Computed values

When nickel cobalt oxide (NiCoO3) (space group R3, no. 146) is calculated with r2SCANh, the theoretical lowest direct bandgap is 1.63 eV, the density ρ is 6.39 g/cc and the formation energy ΔEcp relative to the most competing phases is 43 meV per atom. When cesium silver oxide (Cs3AgO) (space group Pm-3m, no. 221) is calculated with r2SCAN, the magnetic moment is 0.00 μ_B/atom.